{"formula": "the gas-phase ion-pair formation e⁻ + MoO2Cl2(AsH3) → MoO2Cl2⁻ + AsH3⁺ + e⁻", "xc": "r2SCAN-D4//ωB97X-D3(BJ)", "remark": "not checked against measurements", "thermochemical threshold E_th(0 K) [eV]": 7.34}
{"formula": "a free-standing (001) film of 10 cation layers cut from anatase (I41/amd) TiO2", "case": "bare", "xc": "r2SCAN+rVV10", "remark": "not checked against measurements", "distance between cation planes 1 and 2, counting inward from the surface (average of top and bottom faces) [Å]": 2.315, "distance between cation planes 2 and 3, counting inward from the surface (average of top and bottom faces) [Å]": 2.389, "distance between cation planes 3 and 4, counting inward from the surface (average of top and bottom faces) [Å]": 2.380, "distance between cation planes 4 and 5, counting inward from the surface (average of top and bottom faces) [Å]": 2.378, "distance between cation planes 5 and 6, counting inward from the surface (average of top and bottom faces) [Å]": 2.380}
{"formula": "beta-Si3N4", "sg": "P63/m", "case": "As on Si's site, charge -1, As relaxed off the site, like an interstitial beside a vacancy, no free-carrier scattering, 1e20 defects/cm³, averaged over directions", "xc": "PBEsol (partly with r2SCAN force constants) + T-matrix and Boltzmann transport", "remark": "the same calculation in r2SCAN missed its lab check on dopants that give free carriers; the defect's scattering is probably a little low; may not be converged in the phonon mesh; this method makes the pure crystal's conductivity far too high", "defect contribution to the thermal resistivity at 300 K [m K/kW]": 8.6}
{"formula": "NH2/OH/NH-terminated a-Si2N2O (1.7, 3.4 and 3.4 groups/nm², respectively)", "case": "etch step (*NH)2(*O)Si(OH) + HF(g) → (*NH)(*O)SiF(OH) + *NH2 (HF breaking the Si-N back bond, with a neighbouring group of the surface as the proton's relay), Si site with initial bond lengths Si-O 1.62, 1.66 Å and Si-N 1.70, 1.73 Å, breaking the 1.70 Å bond, 1.18 nm² cell", "xc": "r2SCAN+rVV10", "remark": "its edge-sharing tetrahedra may be unusually reactive; one patch of a glass that a learned potential made; one site of one small amorphous model; the surface is metastable, as it has a lower form", "new Si-F bond length in the product [Å]": 1.59, "length of the new N-H bond in the product (shorter of two) [Å]": 1.01, "length of the new N-H bond in the product (longer of two) [Å]": 1.02}
{"formula": "indium monophosphide (InP)", "sg": "F-43m, No. 216", "case": "substitutional C solute on the P site at a coherent (111) twin boundary, twinned by rotation, not reflection, net charge -1", "xc": "PBEsol on rescaled r2SCAN geometries (VASP)", "remark": "not checked against measurements; uncertain by about 0.005 eV from the potential step across the fault", "dopant segregation energy at the site closest to the fault plane, taken from the side of the polar fault with the lower dopant energy, negative values meaning segregation is favored [eV]": 0.023, "minimum segregation energy over sites near the planar fault, for the side of the polar fault on which the defect has the lower energy, negative if bound to the fault [eV]": 0.012}
{"formula": "bare W(110)", "case": "Mo(CO)6 adsorbed on a full inhibitor layer of (dimethylamino)trimethylsilane (bound by SiMe3(NMe2) → SiC5H14N* + ½ H2; 2.0 per nm²), less one molecule per cell,, 1.48 nm² cell", "xc": "r2SCAN+rVV10", "remark": "not checked against measurements", "ΔE_ads for the molecularly adsorbed state (negative = stable) [eV]": -0.70}
{"formula": "a-Al2O3 with a surface OH coverage of 7.2 per nm²", "case": "reaction Ru(dmbd)(CO)3 → Ru(dmbd)(CO)2* + CO (Ru(dmbd)(CO)3 = tricarbonyl(2,3-dimethylbutadiene)ruthenium), 1.11 nm² periodic slab, gas held at 10 Pa", "xc": "transition-state theory on r2SCAN+rVV10", "remark": "this method missed its lab check on sticking probabilities; one patch of a glass that a learned potential made; the slab has a lower form", "activation energy of the reaction from the adsorbed state, from the local Arrhenius slope at 250 °C [eV]": 1.53, "log10 of the first-order pre-exponential factor for reaction of the adsorbed species in s⁻¹ at 250 °C": 12.7, "log10 of the rate constant from the adsorbed state in s⁻¹ at 250 °C": -2.1, "log10 of the back-reaction rate constant in s⁻¹ at 250 °C": 7.2, "log10 of the fraction of impinging molecules that react at 250 °C": -11.9}
{"formula": "zirconium disilicide (ZrSi2)", "sg": "Cmcm, No. 63", "case": "(131) surface, outer planes as cut: Si2/ZrSi/Si/Zr at depths of 0.0/0.2/2.1/2.2 Å, axes: 3.7 × 14.8 × 3.7 Å", "observed": "ZrSi2 (Cmcm): work function = 3.95 eV", "xc": "optB88-vdW//rev-vdW-DF2", "remark": "not checked against measurements", "E_vac − E_F [eV]": 4.36}
{"formula": "amorphous indium gallium oxide with an atomic In:Ga ratio of 1:1", "case": "O atom (bonded to 2 In and 2 Ga; 3.50 Å from the defect) at interstitial H (charge -1; as a hydroxyl; nearest metals Ga at 2.5 Å, Ga at 2.5 Å, Ga at 2.5 Å, In at 2.5 Å and Ga at 3.1 Å)", "xc": "HSE06 on r2SCAN geometries", "remark": "such values missed their lab check; a learned potential made the glass; metals trap two of the electrons, and in HSE06 such forms are almost never as stable as charge +1; includes a lasting rearrangement of the glass", "electric quadrupole coupling constant C_Q of the O-17 nucleus [MHz]": 2.93}
{"formula": "a-SiO2 with a surface OH coverage of 4.1 per nm²", "case": "tetrakis(dimethylamido)titanium adsorbed on a full inhibitor layer of bis(dimethylamino)dimethylsilane (bound by SiMe2(NMe2)2 + H* → SiC4H12N* + C2H7N; 2.1 per nm²), less one molecule per cell,, 1.45 nm² periodic slab, gas held at 10 Pa", "xc": "transition-state theory on r2SCAN+rVV10", "remark": "not checked against measurements; one patch of a glass that a learned potential made; the reference layer relaxed to a lower form; the slab has a lower form; with estimated vibrations", "log10(equilibrium coverage) of the molecularly adsorbed species at 250 °C, as a fraction of sites and with reactions neglected": -8.4}
{"formula": "Ca–Se pair (neutral atoms, isolated)", "case": "lowest-lying state found, measured from the free-atom dissociation limit", "xc": "scalar-relativistic ωB97M-V", "remark": "not checked against measurements", "interaction potential at an internuclear distance of 1.2 Å [eV]": 52.77, "interaction potential at an internuclear distance of 1.3 Å [eV]": 35.40, "interaction potential at an internuclear distance of 1.4 Å [eV]": 24.31, "interaction potential at an internuclear distance of 1.5 Å [eV]": 16.42, "interaction potential at an internuclear distance of 1.6 Å [eV]": 10.48, "interaction potential at an internuclear distance of 1.8 Å [eV]": 2.938}
{"formula": "porous organosilicate glass (SiCOH) with two methyl groups to three Si (modelled as Si27C18O45H54)", "case": "one CO molecule, at one cell's lowest site, centred 2.96 Å from the nearest atom of the undisturbed glass, closest contact O to H 2.93 Å", "xc": "r2SCAN on r2SCAN+rVV10 geometries", "remark": "not checked against measurements; the glass is a bond-switching model", "incorporation energy E_inc (free-gas reference, negative means bound) [eV]": -0.06}
{"formula": "a-Ta2O5 with a surface OH coverage of 4.7 per nm²", "case": "reaction O-H* + HfCl4 → O-HfCl3* + HCl at a full inhibitor layer of butylphosphonic acid (bound by BuPO3H2 + OH* → PC4H10O3* + H2O; 4.7 per nm²), less one molecule per cell,, 1.27 nm² periodic slab, gas held at 10 Pa", "xc": "transition-state theory on optB88-vdW//r2SCAN+rVV10", "remark": "not checked against measurements; an unconfirmed saddle; one patch of a glass that a learned potential made; the reference layer relaxed to a lower form; the slab has a lower form; with estimated vibrations", "log10 of the site-normalized net reaction rate in s⁻¹ at 150 °C, with competing channels neglected": -12.8, "log10 of the site-normalized net reaction rate in s⁻¹ at 250 °C, with competing channels neglected": -7.9, "log10 of the site-normalized net reaction rate in s⁻¹ at 350 °C, with competing channels neglected": -4.8}
{"formula": "InGaZnO4 in the amorphous phase", "case": "H atom (neighbours In at 1.72 Å (which has 4 O), In at 2.12 Å (3 O); nearest O at 2.83 and 3.07 Å) at an O vacancy holding one H (charge -1; as H on metal; the missing O was bonded to 2 In and 1 Zn; nearest metals In at 1.9 Å, Zn at 2.2 Å, In at 2.2 Å, Ga at 3.3 Å and Ga at 3.6 Å)", "xc": "HSE06 on r2SCAN geometries", "remark": "such values missed their lab check, which had only other elements; a learned potential made the glass; it may ionize in a larger cell; metals trap two of the electrons, and in HSE06 such forms are almost never as stable as charge +1; includes a lasting rearrangement of the glass", "C_Q(²H) [MHz]": 0.079, "quadrupolar asymmetry": 0.05}
{"formula": "bare Si(100), with buckled dimers (p(2×2))", "case": "surface Si atom (bonded to 3 Si, and to Ti of the adsorbate; 0.3 Å below the adsorbate-free surface's top heavy atom; one of 2 alike) beside reacted TiI4 (split into I3Ti (on Si) and I (on Si)), coverage 0.85 per nm²", "xc": "r2SCAN on r2SCAN+rVV10 geometries", "remark": "other products may be lower", "ground-state QTAIM charge of Si [e]": -0.19, "atoms-in-molecules (AIM) charge on Si with the core vacancy present and its charge counted [e]": -1.27, "highest minus lowest initial-state Si 2p3/2 core-level shift (CLS) among like atoms [eV]": 0.07}
{"formula": "hydrolysis of the Ge–Si bond in the SiGe cluster model GeF3-SiH3 by H2O in aqueous solution", "case": "+3 explicit H2O, pure H2O, associative", "xc": "LC-ωPBE-D3(BJ)/SMD//B3LYP-D4", "remark": "this method missed its lab check; no saddle was found, so a constrained structure stands in for it", "Gibbs energy of activation Δ‡G for TS1 measured from the isolated reactants (formation of the Ge-O bond, 25 °C) [kJ mol⁻¹]": 18.8}
{"formula": "I2 stacking fault on (0001) in a random wurtzite Ga0.75Sc0.25N alloy", "case": "no solute redistribution", "xc": "PBEsol on r2SCAN geometries", "remark": "the same calculation in r2SCAN missed its lab check", "specific fault energy [mJ/m²]": 180}
{"formula": "amorphous SiO_x (x = 1.75) in a supercell of composition Si40O70", "case": "reaction Si-O + H2O → Si-OH + H-O of one molecule with one Si-O bond, product structure from scission of a representative 1.62 Å bond in a 127° Si–O–Si bridge, target Si originally bound to 4 O, departing O to 2 Si", "xc": "r2SCAN+rVV10", "remark": "the glass is a bond-switching model", "separation between the Si under attack and the departing O [Å]": 2.82, "separation between the Si under attack and the incoming molecule's O [Å]": 1.61, "separation of the migrating hydrogen from the molecule-derived oxygen [Å]": 3.20, "O···H distance (leaving atom to transferred atom) [Å]": 0.98}
{"formula": "2H-MoSe2:As (P63/mmc, [As] = 6.7×10²⁰ cm⁻³, 2.08% of Se sites)", "case": "periodically doped bulk layered solid, neutral dopants, cell held at the pristine r2SCAN+rVV10 size and shape, no spin-orbit interaction", "xc": "HSE06 on r2SCAN+rVV10 geometries", "remark": "not checked against measurements", "energy of the conduction valley at 0.25 of the way from K to H relative to the band edge (undoped host) [eV]": 0.170, "change on doping in the energy of the conduction valley at 0.25 of the way from K to H relative to the band edge [eV]": -0.008, "depth of the valence valley at K below the valence band edge (undoped host) [eV]": 0.272, "change on doping in the depth of the valence valley at K below the valence band edge [eV]": 0.036}
{"formula": "HCl adsorbed on GaAs(100)-(2×2), ending in As dimers with one H each", "case": "coverage 0.78 per nm², intact", "xc": "r2SCAN+rVV10", "adsorbate charge state from Bader charge analysis (net charge, electron gain negative) [e]": -0.07, "E_vac(after adsorption) − E_vac(before adsorption) [eV]": 0.11}
{"formula": "amorphous In-Ga-Zn oxide (In:Ga:Zn = 1:1:2)", "case": "O atom (bonded to 1 In and 3 Zn; 3.57 Å from the defect) at an O vacancy (charge 0; the missing O was bonded to 1 In, 1 Ga and 2 Zn; nearest metals Ga at 1.7 Å, Zn at 1.7 Å, In at 1.8 Å, Zn at 2.3 Å and In at 3.4 Å)", "xc": "LAK on r2SCAN geometries", "remark": "such values missed their lab check; a learned potential made the glass", "electric quadrupole coupling constant C_Q of the O-17 nucleus [MHz]": 1.53}
{"formula": "gas-phase oxidative addition Ir(acac)(cod) + NH3 → IrH(acac)(NH2)(cod)", "case": "acac: acetylacetonate, cod: 1,5-cyclooctadiene", "xc": "transition-state theory with Eckart tunneling on PBE0-D3(BJ)//ωB97X-D3(BJ)", "remark": "the same calculation in ωB97M-V missed its lab check on rates; may be far slower at low pressure", "log₁₀ of the rate coefficient in cm³ molecule⁻¹ s⁻¹ at 100 °C in the high-pressure limit": -32.0, "log₁₀ of the rate coefficient in cm³ molecule⁻¹ s⁻¹ at 200 °C in the high-pressure limit": -28.1, "log₁₀ of the rate coefficient in cm³ molecule⁻¹ s⁻¹ at 300 °C in the high-pressure limit": -25.5, "log₁₀ of the rate coefficient in cm³ molecule⁻¹ s⁻¹ at 400 °C in the high-pressure limit": -23.6}
{"formula": "monoclinic (P21/c) ZrO2 with Si on 6.25% of the cation sites", "case": "clamped to the polar phase's (001) plane at -1% biaxial strain, in its own lowest orientation, one quasi-random Zr30Si2O64 cell", "xc": "LDA", "remark": "not checked against measurements; the monoclinic phase is strongly distorted", "relative energy with respect to the ferroelectric Pca2_1 film [meV per formula unit]": -15.6}
{"formula": "polar orthorhombic HfO2 with Ce substituting for 12.5% of the cations", "case": "(111)-oriented film, ε = 0% (biaxial), one Hf28Ce4O64 special quasirandom structure, monodomain, x1 along the long cell axis, x3 along P referenced to fluorite", "xc": "LDA", "remark": "not checked against measurements", "d33,f along the film normal [pm/V]": -1.57}
{"formula": "adsorbate-free Ru(0001)", "case": "O atom (bonded to S, and to Ru of the surface; one of 2 alike) of intact adsorbed SO2, surface concentration Γ = 0.99 nm⁻²", "xc": "r2SCAN ΔSCF on r2SCAN+rVV10 geometries", "oxygen 1s electron binding energy below the Fermi level after calibration against a single experimental peak [eV]": 530.22}
{"formula": "the reaction BCl2* → BCl* + Cl* on Ni(111)", "xc": "r2SCAN+rVV10//rev-vdW-DF2", "remark": "the same calculation in rev-vdW-DF2 missed its lab check", "activation barrier relative to the adsorbed reactant [eV]": 0.15}
{"formula": "elementary step CH3OH* + O* → CH3O* + OH* on Mo(321)", "xc": "harmonic transition-state theory on r2SCAN+rVV10//rev-vdW-DF2", "remark": "the same calculation in rev-vdW-DF2 missed its lab check on barriers; a lower minimum lies just before the saddle; no saddle was found on the path", "log10 of the forward reaction rate per site in s⁻¹ at unit coverages and 200 °C": 13.0, "log10 of the forward reaction rate per site in s⁻¹ at unit coverages and 300 °C": 13.1, "log10 of the forward reaction rate per site in s⁻¹ at unit coverages and 400 °C": 13.1}
{"formula": "an α-In2Se3-type monolayer of Ga2Se3", "case": "at +2% biaxial strain, relaxed from a polar start, fourfold metal below and sixfold above", "xc": "PBEsol", "remark": "not checked against measurements", "unit cell length a [Å]": 3.846, "thickness d (outermost atomic plane to outermost atomic plane) [Å]": 6.23, "height of the middle anion above the metals' mean [Å]": 0.388, "out-of-plane 2D polarisation (positive upwards) [pC/m]": -9.990, "electrostatic potential step ΔV (upper minus lower vacuum) [V]": -1.128, "mean in-plane 2D stress (positive if tensile) [N/m]": 2.28}
{"formula": "CrB-type ZrSi(001) with a flat, clean surface", "case": "primitive surface cell", "xc": "r2SCAN + Boltzmann transport", "remark": "this method missed its lab check on pure metals", "non-specularity 1 − p of electron scattering (0 if specular)": 0.338, "resistivity increase due to surface scattering times film thickness, per surface, for thick films, averaged over the direction of current flow [μΩ cm nm]": 17.11, "surface-scattering contribution to the resistivity–thickness product per surface, thick-film limit, current along [100] [μΩ cm nm]": 25.12, "surface-scattering contribution to the resistivity–thickness product per surface, thick-film limit, current along [010] [μΩ cm nm]": 9.01, "non-specularity 1 − p of electron scattering, unrelaxed geometry (0 if specular)": 0.237, "resistivity increase due to surface scattering times film thickness, per surface, for thick films with specularity set to zero [μΩ cm nm]": 50.58}
{"formula": "NaHg2", "sg": "P6/mmm, No. 191", "case": "at the r2SCAN equilibrium geometry", "xc": "HSE06 + Boltzmann transport with a constant relaxation time", "remark": "the same calculation in r2SCAN missed its lab check on Hall coefficients for a constant mean free path; the lattice has imaginary phonons at 295 K in one or more functionals; a component's sign depends on the scattering that is assumed", "ordinary R_H at 295 K (H ∥ a, low-field limit, negative if electron-like) [×10⁻¹⁰ m³/C]": -0.628, "295 K low-field ordinary Hall coefficient (B along c, electrons negative, holes positive) [×10⁻¹⁰ m³/C]": 0.681, "ordinary ⟨R_H⟩ (295 K, B → 0, orientation average) [×10⁻¹⁰ m³/C]": -0.192}
{"formula": "Au", "sg": "Fm-3m", "case": "Mn on Au's site", "xc": "PBEsol", "remark": "this method missed its lab check", "ΔE_f at a hydrostatic volume change ΔV/V_0 = -1.5% [meV]": -40, "ΔE_f at a hydrostatic volume change ΔV/V_0 = +1.5% [meV]": 35, "change in defect formation energy at -2% biaxial strain in the (111) plane [meV]": -61, "change in defect formation energy at +2% biaxial strain in the (111) plane [meV]": 6, "change in defect formation energy at -1% strain under uniaxial stress along [100] [meV]": -4, "change in defect formation energy at +1% strain under uniaxial stress along [100] [meV]": -1}
{"formula": "hafnium(III) iodide (HfI3)", "sg": "P63/mcm, No. 193", "xc": "rev-vdW-DF2", "remark": "has imaginary modes", "maximum phonon frequency without LO-TO splitting [cm^-1]": 167, "zero-point vibrational energy [eV per atom]": 0.016, "S_vib at 298 K per mole of formula units [J/(mol K)]": 201.3}